Simulation summary

Task: estimate the DFT-PBEsol result for NbHfSiGe in Pmmm, orthorhombic (at 10 GPa).
Answer: density 9.762 g/cm³, average nearest-neighbor distance 2.613 angstrom and avg. NN distance at the Hf site (12 neighbors) 2.846 angstrom